Computed values

LDA run on GaZn2AuBa in I4mm, Hf_Ba, site fraction 1/5 finished: substitution energy = 1.39 eV
r2SCAN+D3(BJ)-ATM run on Ti6N2O in P-31m finished: E_form = -1.66 eV atom⁻¹
HSE06 run on yttrium oxyorthogermanate in C2/c, Si_O (site 5 of 5), site fraction 1/20 finished: substitution energy = 7.73 eV
LDA run on ordered In0.5Ga2.5S4 in P2/m (remark: doubtful: it includes the strain energy of another functional's geometry) finished: E_form = -0.70 eV atom⁻¹
MACE-MPA-0 (machine-learned potential) run on Sn3Pb3SeTe5 in P2/m, Bi_Pb (next to 6 Te), site fraction 1/6 finished: substitution energy = 0.42 eV
HSE12s run on GaPtNb6 in I4/mmm finished: D(E) averaged from about 0.2 eV below to about 0.2 eV above EF = 0.708 states/eV per atom
r2SCAN+rVV10 run on nickel cobalt sulfide in I41/amd, Sb_Ni, site fraction 1/4 finished: D(E) averaged from about 0.4 eV below to about 0.4 eV above EF = 0.427 states/eV per atom
r²SCAN run on Sc3As2Se in C2/m finished: D(E) averaged from about 0.4 eV below to about 0.4 eV above EF = 0.314 states/eV per atom
AM05 run on BaScAu in P4/nmm, (100) surface, 12.0 Å film finished: D(E) averaged from about 0.2 eV below to about 0.2 eV above EF = 1.393 states/eV per atom
HSE06 run on MoMnFeGa in F-43m, Sn substituting for Ga, 1 in 8 finished: D(E) averaged from about 0.4 eV below to about 0.4 eV above EF = 0.147 states/eV per atom
HSE06 run on CoRhNb2 in P4/mmm, V_Nb⁰, 32-atom supercell finished: D(E) averaged from about 0.4 eV below to about 0.4 eV above EF = 0.666 states/eV per atom
MGGAC run on Al2K2SeSTe2 in C2 finished: effective mass of electrons = 0.41 m_0
HSE06 run on CoLaGeN in P4/nmm, (100) facet, 5.7 Å thin film finished: calculated band gap Eg = 0.00 eV
LDA run on 5H-AlCaSi, Sn_Si (site 3 of 3), site fraction 1/20 (remark: doubtful: it includes the strain energy of another functional's geometry) finished: substitution energy = 0.15 eV
MACE-MPA-0 (machine-learned potential) run on Pt3Fe3V2 in C222 (remark: doubtful: the cell and its end members may not have kept one structure) finished: E_mix (ref. VPt3 and VFe3, both I4/mmm) = -97.08 meV/atom
MACE-MPA-0+D3(BJ) (machine-learned potential) run on Zr2O2TeS in Imma finished: volume = 17.2 Å^3/atom